Computed values

NaAg4Cl5 [I4/mmm], (100) surface, 7.7 Å film | r²SCAN | surface energy: 0.38 J/m²
(0001)-oriented hexagonal Pt₃In surface [P6₃/mmc, No. 194], 6.9 Å thick layer | PBEsol | surface energy: 1.55 J/m²
(101)-oriented tetragonal Zr₅Ru₄Cu surface [P4/mmm, No. 123], 12.6 Å thick layer | r²SCAN | surface energy: 2.55 J/m²
La3Pt2NiZnSn2 [Amm2], (010) surface, 12.9 Å film | r²SCAN | surface energy: 1.02 J/m²
(101̄0)-oriented hexagonal ZrIrAs surface [P6̄2m, No. 189], 5.7 Å thick layer | r²SCAN (remark: doubtful: it includes the strain energy of another functional's geometry) | surface energy: 1.77 J/m²
(110)-oriented tetragonal Zr₂PdGa surface [P4/mmm, No. 123], 8.5 Å thick layer | PBEsol | surface energy: 1.73 J/m²
(101̄1)-oriented trigonal Mo₂Al surface [P3̄m1, No. 164], 8.8 Å thick layer | HSE06 (remark: doubtful: it includes the strain energy of another functional's geometry) | surface energy: 2.67 J/m²
(100)-oriented Gd2S3-type Sc₂O₃ surface, 11.2 Å thick layer | PBEsol | surface energy: 0.74 J/m²
(100)-oriented tetragonal SrIr₂In₂ surface [P4/nmm, No. 129], 6.7 Å thick layer | PET-MAD-S 1.6 (machine-learned potential) | surface energy: 1.06 J/m²
BaIrGa2 [R-3m], (11-20) surface, 8.6 Å film | LDA (remark: doubtful: it includes the strain energy of another functional's geometry) | surface energy: 1.16 J/m²
(101̄0)-oriented wurtzite CdSe surface, 3.7 Å thick layer | PBEsol | surface energy: 0.27 J/m²
(110)-oriented orthorhombic Sr₂MgSb₂ surface [Cmc2₁, No. 36], 9.2 Å thick layer | PBEsol | surface energy: 0.83 J/m²
(110)-oriented cubic TiWMoAl surface [F4̄3m, No. 216], 8.8 Å thick layer | SOGGA (remark: doubtful: it includes the strain energy of another functional's geometry) | surface energy: 2.47 J/m²
(100)-oriented tetragonal NiCu₂Al surface [I4̄m2, No. 119], 9.1 Å thick layer | LDA | surface energy: 2.40 J/m²
(101̄0)-oriented hexagonal Mg₅Cu surface [P6̄2m, No. 189], 4.6 Å thick layer | TM (remark: doubtful: it includes the strain energy of another functional's geometry) | surface energy: 1.03 J/m²
(112̄0)-oriented rhombohedral Sb₃Te₂ surface [R3̄m, No. 166], 10.5 Å thick layer | vdW-DF-C09 (remark: doubtful: it includes the strain energy of another functional's geometry) | surface energy: 0.64 J/m²